{"compound": "vitreous SnO2", "system": "reaction Sn-O + NH3 → Sn-NH2 + H-O of one molecule with one Sn-O bond, attack on the Sn of an SnO5 unit at one 2.05 Å bond chosen for a low saddle point, leaving O shared by 3 Sn at 106° and 126° to that bond", "method": "PBE0-D3(BJ) on r2SCAN+rVV10 geometries", "remark": "barely checked against measurements; a learned potential made the glass; other bonds change too; probably about 0.2 eV too low, to judge by coupled cluster on molecules; the search is unsure in glasses with a metal; includes the molecule's move from another atom, where it may react more easily; the attacked bond doesn't fully break", "activation barrier (from the molecule's lowest state beside the bond) [eV]": 0.51}
{"compound": "amorphous SiO2 with 4.1 OH per nm²", "system": "reaction O-H* + O-GeMe3* → (O)2GeMe2* + CH4 (later ligand exchange; following O-H* + GeMe4 → O-GeMe3* + CH4; the grafted Ge is bonded to one O of the surface), 1.45 nm² cell", "method": "HSE06-D3(BJ)//r2SCAN+rVV10", "remark": "r2SCAN+rVV10 missed its lab check on barriers; one patch of a glass that a learned potential made", "activation barrier [eV]": 2.27, "reverse barrier (from the adsorbed products) [eV]": 2.52}
{"compound": "H-terminated AlN(000-1)", "system": "reaction Mg(C5H5)2(g) + H* → MgC5H5* + C5H6(g) (exchange with a surface group; the molecule's C atom bonds to the surface group's H atom, and the rest of the molecule stays on the surface) at a surface N atom, three-quarters of the surface atoms H-terminated, A = 1.00 nm² per cell", "method": "r2SCAN+rVV10", "remark": "not checked against measurements; crowded by its periodic images", "activation barrier (from the adsorbed state) [eV]": 1.42, "transition-state energy (relative to the separated reactants) [eV]": 0.45, "reverse barrier (from the adsorbed products) [eV]": 1.04}
{"compound": "clean Si(001)-2×1 with +1.5% in-plane biaxial strain", "system": "reaction Ge2H6(g) → GeH3* + GeH3* (dissociative adsorption; the two halves go to facing atoms of two dimer rows) at whichever two nearby dimer atoms give the lowest path (bare Si and bare Si), lateral cell area of 2.44 nm²", "method": "r2SCAN+rVV10", "remark": "this method missed its lab check on barriers; a barrierless path may exist; a spin crossing wasn't calculated; the path was followed in a higher electronic state", "activation barrier (from the adsorbed state) [eV]": 0.65}